| compound | theory | remark | ΦBn [eV] | ΦBp [eV] |
|---|---|---|---|---|
| P63/mmc Co(0001) on P-4m2 AlInAs2(100) [zincblende (110)] | r²SCAN+rVV10 with HSE06 band edges | this method failed a lab check: a barrier's change between two metals on one substrate | 0.47 | 0.92 |